| compound | symmetry | functional | C44 [GPa] | Voigt-Reuss-Hill Poisson ratio ν_VRH | polycrystalline longitudinal elastic wave velocity vl [km/s] | speed of sound (shear waves, polycrystal) [km/s] | θD from the mean sound velocity [K] |
|---|---|---|---|---|---|---|---|
| KScCdF6 (potassium scandium cadmium fluoride) | P312, #149 | PET-MAD-S 1.6 (machine-learned potential) | 17.45 | 0.314 | 4.144 | 2.157 | 277.4 |